Calculated properties

When the aqueous conversion of [Zn(CH2N5)2(OH)(H2O)]⁻ (distorted tetrahedral, singlet, ligand bound by 2 ring N) to [Zn(CH2N5)2(OH)]⁻ (trigonal planar, singlet, ligand bound by 2 ring N) (balanced by liquid water; ligand, in any protonation state: 5-aminotetrazolate) is calculated with LC-ωPBE-D3(BJ)/SMD//B3LYP-D4 with no outer waters (remark: not checked against measurements), the standard ΔG at 25 °C is 13.1 kJ mol⁻¹.
We ran r²SCAN-D4/SMD//B3LYP-D4 with no outer waters on the aqueous conversion of [Ti(C6H6O7)(OH)(H2O)2]⁺ (distorted octahedral, singlet, ligand bound by 1 alcohol O and 2 carboxyl O, protonated at carboxyl O ×2) to [Ti(C6H7O7)(OH)2(H2O)2]⁺ (octahedral, singlet, ligand bound by 1 alcohol OH and 1 carboxyl O, protonated at carboxyl O ×2 and coordinated alcohol O) (balanced by liquid water; ligand, in any protonation state: citrate) (remark: not checked against measurements) and found that its standard ΔG at 25 °C is 16.5 kJ mol⁻¹.
We ran PBE0-D3(BJ)/SMD//B3LYP-D4 with no outer waters on the aqueous conversion of [Ce(C6H5O7)(OH)(H2O)4] (square antiprismatic, singlet, ligand bound by 1 alcohol O and 2 carboxyl O, protonated at carboxyl O) to [Ce(C6H5O7)(OH)(H2O)2] (octahedral, singlet, ligand bound by 1 alcohol O and 2 carboxyl O, protonated at carboxyl O) (balanced by liquid water; ligand, in any protonation state: citrate) (remark: not checked against measurements) and found that its standard ΔG at 25 °C is 1.5 kJ mol⁻¹.
We ran r²SCAN-D4/SMD//B3LYP-D4 with no outer waters on the aqueous conversion of [TiCl(OH)3(H2O)2]⁻ (distorted octahedral, doublet) to [TiCl(OH)3(H2O)]⁻ (trigonal bipyramidal, doublet) (reaction balanced with liquid water) (remark: not checked against measurements) and found that its standard ΔG at 25 °C is -8.7 kJ mol⁻¹.
We ran r²SCAN-D4/SMD//B3LYP-D4 with no outer waters on the aqueous conversion of [Ni(C6H18N4)(H2O)2]²⁺ (octahedral, triplet, ligand bound by 4 amine N) to [Ni(C6H18N4)(H2O)]²⁺ (square pyramidal, triplet, ligand bound by 4 amine N) (balanced by liquid water; ligand, in any protonation state: triethylenetetramine) (remark: not checked against measurements) and found that its standard ΔG at 25 °C is 8.1 kJ mol⁻¹.
We ran ωB97M-V/SMD//B3LYP-D4 with no outer waters on the aqueous conversion of [Pb(SO4)2(H2O)3]²⁻ (roughly square pyramidal, singlet, ligand bound by 2 sulfuryl O) to [Pb(SO4)2(H2O)2]²⁻ (seesaw, singlet, ligand bound by 2 sulfuryl O) (balanced by liquid water; ligand, in any protonation state: sulfate) (remark: not checked against measurements) and found that its standard ΔG at 25 °C is -14.9 kJ mol⁻¹.
We ran ωB97M-V/SMD//B3LYP-D4 with no outer waters on the aqueous conversion of [La(H3SiO4)2(H2O)6]⁺ (square antiprismatic, singlet, ligand bound by 2 O, protonated at O ×6) to [La(H3SiO4)2(H2O)4]⁺ (octahedral, singlet, ligand bound by 2 O, protonated at O ×6) (balanced by liquid water; ligand, in any protonation state: silicate) (remark: not checked against measurements) and found that its standard ΔG at 25 °C is 18.6 kJ mol⁻¹.
When the aqueous conversion of [Sc(H3SiO4)(OH)(H2O)4]⁺ (octahedral, singlet, ligand bound by 1 O, protonated at O ×3) to [Sc(H3SiO4)(OH)(H2O)5]⁺ (capped trigonal prismatic, singlet, ligand bound by 1 O, protonated at O ×3) (balanced by liquid water; ligand, in any protonation state: silicate) is calculated with ωB97M-V/SMD//B3LYP-D4 with 12 explicit outer waters and a learned potential's vibrations (remark: not checked against measurements; unsure by about 10 kJ/mol), the standard ΔG at 25 °C is 35.0 kJ mol⁻¹.
We ran PBE0-D3(BJ)/SMD//B3LYP-D4 with no outer waters on the aqueous conversion of [Ce(H2PO4)2(H2O)7]²⁺ (tricapped trigonal prismatic, singlet, ligand bound by 2 phosphoryl O, protonated at phosphoryl O ×4) to [Ce(H2PO4)2(H2O)6]²⁺ (square antiprismatic, singlet, ligand bound by 2 phosphoryl O, protonated at phosphoryl O ×4) (balanced by liquid water; ligand, in any protonation state: phosphate) (remark: not checked against measurements) and found that its standard ΔG at 25 °C is -13.6 kJ mol⁻¹.
When the aqueous conversion of [MoO2(C3H2O4)(C3H3O4)(H2O)]⁻ (distorted octahedral, singlet, ligand bound by 3 carboxyl O, protonated at carboxyl O) to [MoO2(C3H2O4)(C3H3O4)]⁻ (octahedral, singlet, ligand bound by 4 carboxyl O, protonated at carboxyl O) (balanced by liquid water; ligand, in any protonation state: malonate) is calculated with ωB97M-V/SMD//B3LYP-D4 with no outer waters (remark: not checked against measurements), the standard ΔG at 25 °C is -5.5 kJ mol⁻¹.
We ran ωB97M-V/SMD//B3LYP-D4 with no outer waters on the aqueous conversion of [Ge(C3H2O4)(H2O)] (trigonal pyramidal, singlet, ligand bound by 2 carboxyl O) to [Ge(C3H3O4)(OH)(H2O)] (trigonal pyramidal, singlet, ligand bound by 1 carboxyl O, protonated at carboxyl O) (balanced by liquid water; ligand, in any protonation state: malonate) (remark: not checked against measurements) and found that its standard ΔG at 25 °C is 15.1 kJ mol⁻¹.
We ran ωB97M-V/SMD//B3LYP-D4 with 12 explicit outer waters and a learned potential's vibrations on the aqueous conversion of [Ta(C5H8NO4)(OH)4(H2O)] (octahedral, singlet, ligand bound by 1 carboxyl O, protonated at amine N) to [Ta(C5H8NO4)(OH)4] (octahedral, singlet, ligand bound by 2 carboxyl O, protonated at amine N) (balanced by liquid water; ligand, in any protonation state: L-glutamate) (remark: not checked against measurements; unsure by about 10 kJ/mol) and found that its standard ΔG at 25 °C is 10.0 kJ mol⁻¹.
We ran ωB97M-V/SMD//B3LYP-D4 with 12 explicit outer waters and a learned potential's vibrations on the aqueous conversion of [Sn(C2H3O2)(OH)(H2O)2] (seesaw, singlet, ligand bound by 1 carboxyl O) to [Sn(C2H3O2)(OH)(H2O)] (trigonal pyramidal, singlet, ligand bound by 1 carboxyl O) (balanced by liquid water; ligand, in any protonation state: acetate) (remark: not checked against measurements; unsure by about 10 kJ/mol) and found that its standard ΔG at 25 °C is 4.0 kJ mol⁻¹.
When the aqueous conversion of [Sn(C2H3O2)(OH)4(H2O)]⁻ (octahedral, singlet, ligand bound by 1 carboxyl O) to [Sn(C2H3O2)(OH)4]⁻ (octahedral, singlet, ligand bound by 2 carboxyl O) (balanced by liquid water; ligand, in any protonation state: acetate) is calculated with PBE0-D3(BJ)/SMD//B3LYP-D4 with no outer waters (remark: not checked against measurements), the standard ΔG at 25 °C is -8.8 kJ mol⁻¹.
When the aqueous conversion of [Cu(NH3)3(H2O)3]³⁺ (octahedral, singlet) to [Cu(NH3)3(H2O)3]³⁺ (octahedral, triplet) is calculated with r²SCAN-D4/SMD//B3LYP-D4 with no outer waters (remark: not checked against measurements), the standard ΔG at 25 °C is -5.4 kJ mol⁻¹.
When the aqueous conversion of [Sn(NH2OH)(OH)(H2O)2]⁺ (distorted seesaw, singlet, ligand bound by 1 O on N, protonated at amine N) to [Sn(NH2OH)(OH)(H2O)2]⁺ (seesaw, singlet, ligand bound by 1 amine N, protonated at O on N) (ligand, in any protonation state: hydroxylamine) is calculated with ωB97M-V/SMD//B3LYP-D4 with no outer waters (remark: not checked against measurements), the standard ΔG at 25 °C is 1.9 kJ mol⁻¹.
When the aqueous conversion of [Zn(C5H7O2)(OH)(H2O)3] (octahedral, singlet, ligand bound by 2 carbonyl O) to [Zn(C5H7O2)(OH)(H2O)2] (square pyramidal, singlet, ligand bound by 2 carbonyl O) (balanced by liquid water; ligand, in any protonation state: acetylacetonate) is calculated with ωB97M-V/SMD//B3LYP-D4 with 12 explicit outer waters and a learned potential's vibrations (remark: not checked against measurements; unsure by about 10 kJ/mol), the standard ΔG at 25 °C is 13.0 kJ mol⁻¹.
We ran ωB97M-V/SMD//B3LYP-D4 with 12 explicit outer waters and a learned potential's vibrations on the aqueous conversion of [Cd(SO4)2(H2O)4]²⁻ (octahedral, singlet, ligand bound by 2 sulfuryl O) to [Cd(SO4)2(H2O)5]²⁻ (pentagonal bipyramidal, singlet, ligand bound by 2 sulfuryl O) (balanced by liquid water; ligand, in any protonation state: sulfate) (remark: not checked against measurements; unsure by about 10 kJ/mol) and found that its standard ΔG at 25 °C is 12.0 kJ mol⁻¹.
We ran PBE0-D3(BJ)/SMD//B3LYP-D4 with no outer waters on the aqueous conversion of [Fe(C5H11NO2S)(OH)(H2O)4]²⁺ (octahedral, sextet, ligand bound by 1 carboxyl O, protonated at amine N) to [Fe(C5H10NO2S)(H2O)4]²⁺ (pentagonal bipyramidal, sextet, ligand bound by 1 amine N, 1 carboxyl O and 1 thioether S) (balanced by liquid water; ligand, in any protonation state: L-methioninate) (remark: not checked against measurements) and found that its standard ΔG at 25 °C is 21.1 kJ mol⁻¹.
We ran r²SCAN-D4/SMD//B3LYP-D4 with no outer waters on the aqueous conversion of [Pt(SO4)(OH)2(H2O)3] (octahedral, singlet, ligand bound by 1 sulfuryl O) to [Pt(HSO4)(OH)3(H2O)2] (octahedral, singlet, ligand bound by 1 sulfuryl O, protonated at sulfuryl O) (balanced by liquid water; ligand, in any protonation state: sulfate) (remark: not checked against measurements) and found that its standard ΔG at 25 °C is 4.4 kJ mol⁻¹.
We ran LC-ωPBE-D3(BJ)/SMD//B3LYP-D4 with no outer waters on the aqueous conversion of [Ce(H2PO4)2(H2O)6]⁺ (square antiprismatic, doublet, ligand bound by 2 phosphoryl O, protonated at phosphoryl O ×4) to [Ce(H2PO4)2(H2O)7]⁺ (tricapped trigonal prismatic, doublet, ligand bound by 2 phosphoryl O, protonated at phosphoryl O ×4) (balanced by liquid water; ligand, in any protonation state: phosphate) (remark: not checked against measurements) and found that its standard ΔG at 25 °C is 11.7 kJ mol⁻¹.